Calculated properties

Mn2Ir2Co2GaSi in P-4m2, Al substituting for Ga, 1 in 4
functional: DFT (PBEsol)
electronic DOS in a window of about ±0.4 eV centered on the Fermi energy: 0.414 states/eV per atom
degree of spin polarisation around E_F: 78.61 %
total magnetization of the cell: 36.02 μ_B
maximum site-projected spin moment: 3.248 μ_B

orthorhombic CaVO3 in Pnma, Sc substituting for Ca, 1 in 8
functional: DFT (PBEsol)
electronic DOS in a window of about ±0.4 eV centered on the Fermi energy: 0.420 states/eV per atom
degree of spin polarisation around E_F: -2.10 %
maximum site-projected spin moment: 0.426 μ_B

Ir2NpSi2 in P4/nmm, No. 129, zinc dopant on a silicon site (5-fold site), dopant: Zn, 12.5%
functional: r2SCAN meta-GGA
remark: not the ground state
electronic DOS in a window of about ±0.4 eV centered on the Fermi energy: 0.746 states/eV per atom
degree of spin polarisation around E_F: 38.26 %
total magnetization of the cell: 15.11 μ_B
maximum site-projected spin moment: 3.591 μ_B

AlCuCo in I4mm, No. 107
functional: HSE06 hybrid DFT
electronic DOS in a window of about ±0.4 eV centered on the Fermi energy: 0.286 states/eV per atom

Ni8Fe3Mn in C2, No. 5, cobalt dopant on an iron site (next to 12 Ni), sublattice concentration 1/12
functional: r2SCAN meta-GGA
electronic DOS in a window of about ±0.4 eV centered on the Fermi energy: 0.659 states/eV per atom
degree of spin polarisation around E_F: -57.01 %
total magnetization of the cell: 71.85 μ_B
maximum site-projected spin moment: 3.630 μ_B

Ga3Co3Ge in R-3m, No. 166
functional: r2SCAN meta-GGA
electronic DOS in a window of about ±0.4 eV centered on the Fermi energy: 0.398 states/eV per atom
degree of spin polarisation around E_F: 11.44 %
maximum site-projected spin moment: 0.592 μ_B

AlTiZrSc in P4/nmm, No. 129, neutral zirconium-on-aluminum antisite defect, 32-atom supercell
functional: HISS
electronic DOS in a window of about ±0.4 eV centered on the Fermi energy: 0.726 states/eV per atom

Ir3Cr2B5 in Imm2, No. 44, neutral vacancy on the iridium sublattice (4-fold site), 50-atom supercell
functional: DFT (PBEsol)
electronic DOS in a window of about ±0.4 eV centered on the Fermi energy: 0.517 states/eV per atom

BaSrGe2 in Pmc21, neutral Ba vacancy, 32-atom cell
functional: r2SCAN meta-GGA
electronic DOS in a window of about ±0.4 eV centered on the Fermi energy: 0.318 states/eV per atom

Ag4TeSe5 in I4/m, No. 87
functional: LDA (VWN)
electronic DOS in a window of about ±0.4 eV centered on the Fermi energy: 0.484 states/eV per atom

Sn3Ag4Se8 in R-3m, No. 166
functional: DFT (PBEsol)
electronic DOS in a window of about ±0.4 eV centered on the Fermi energy: 0.305 states/eV per atom

Zn2PdZr3 in P4/mmm, No. 123, neutral vacancy on the zinc sublattice, 24-atom supercell
functional: DFT (PBEsol)
electronic DOS in a window of about ±0.4 eV centered on the Fermi energy: 0.822 states/eV per atom